{"formula": "an O vacancy with added Cl near the interface of amorphous SiO2 on amorphous InGaZnO4 (model 2)", "case": "1.7 Å into the amorphous SiO2 from interface 1", "xc": "HISS", "remark": "one site in one model; not checked against measurements", "dissociation energy for release of a free Cl atom, defect charge q = 0 in both initial and final states [eV]": 3.04}
{"formula": "Si–O bond cleavage by HF in the low-k organosilicate cluster model Si(OSiH3)(CH3)2-OSiH3 in aqueous solution", "case": "with 3 extra explicit water molecules and 1 M etchant, via an associative route", "xc": "PBE0-D3(BJ)/SMD//B3LYP-D4", "remark": "this method missed its lab check", "G(reactant complex) − G(separated reactants) at 25 °C [kJ mol⁻¹]": 26.8, "Gibbs energy change at 25 °C on going from the separated reactants to transition state 1 (Si-F formation accompanied by 2 H transfers) [kJ mol⁻¹]": 89.5, "Gibbs free energy of the intermediate (adduct) relative to the separated reactants at 25 °C [kJ mol⁻¹]": 85.0, "ΔG(separated reactants → TS2) for Si–O bond cleavage with 2 transfers of H at 25 °C [kJ mol⁻¹]": 90.3, "G(product complex) − G(separated reactants) at 25 °C [kJ mol⁻¹]": 22.9}
{"formula": "gas-phase dissociation TiCl(OMe)3 → Ti(OMe)3 + Cl", "xc": "PBE0-D3(BJ)//ωB97X-D3(BJ)", "remark": "not checked against measurements", "BDE at 0 K [eV]": 4.25}
{"formula": "gas-phase reaction MoO2Br2 → MoOBr2 + O", "xc": "a collision-limit estimate on PBE0-D3(BJ)", "remark": "not checked against measurements", "log10 k∞ (s⁻¹), upper bound, 200 °C": -44.5, "log10 k∞ (s⁻¹), upper bound, 300 °C": -33.6, "log10 k∞ (s⁻¹), upper bound, 400 °C": -25.9}
{"formula": "clean Mo(110)", "case": "reaction Ru(EtCp)2 → Ru(EtCp)* + EtCp* (Ru(EtCp)2 = bis(ethylcyclopentadienyl)ruthenium) at a full inhibitor layer of ethanol (bound by EtOH → C2H5O* + ½ H2; 5.9 per nm²), less one molecule per cell,, 1.54 nm² periodic slab model", "xc": "optB88-vdW//r2SCAN+rVV10", "remark": "not checked against measurements; a spectator ligand has slipped on or left its metal; from a constrained structure, not a true saddle; the reference layer relaxed to a lower form; the top may be a constrained point on the way into the layer", "ETS relative to the separated reactants [eV]": 1.49, "barrier height measured from the adsorbed state [eV]": 2.29, "ETS(inhibited) − ETS(uninhibited), each at its best site [eV]": 3.66}
{"formula": "diamond cubic Si", "sg": "Fd-3m, no. 227", "case": "Al-C pair (Al_{Si}–C_{i}), charge 0, spin 1/2, about C2v symmetry, nucleus: Si with 3 Si at 2.33 to 2.34 Å and 1 Al at 2.35 Å, 3.51 Å from the atom with the most spin, mean of 2 alike", "xc": "HSE", "spin density integrated over the atom's Voronoi cell [electrons]": 0.037, "net s-electron spin within the atom's projector augmented-wave sphere [electrons]": 0.004, "p-projected spin magnetization within the atom's PAW sphere [electrons]": 0.015}
{"formula": "4H-SiC", "sg": "P63mc", "case": "Ni on C's site, on the 2a site with 4 Si neighbours at a mean 1.89 Å", "xc": "DD-RSH-CAM", "remark": "a charge may not be stable; this method missed its lab check", "minimum stable charge q_min [e]": -2}
{"formula": "Y3Ag3Ga8", "sg": "Immm", "case": "r2SCAN structure, axes a < b < c", "xc": "r2SCAN+SOC + Boltzmann transport with a constant mean free path", "remark": "the same calculation in r2SCAN missed its lab check", "ordinary low-field Hall coefficient RH for B ∥ a at 295 K (negative for electrons) [×10⁻¹⁰ m³/C]": -20.2, "295 K ordinary Hall coeff. (low field, B along b, − for electrons, + for holes) [×10⁻¹⁰ m³/C]": -10.0, "low-field ordinary Hall coefficient RH at 295 K for B ∥ c [×10⁻¹⁰ m³/C]": -8.91, "ordinary ⟨RH⟩ (295 K, B → 0, orientation average) [×10⁻¹⁰ m³/C]": -13.0}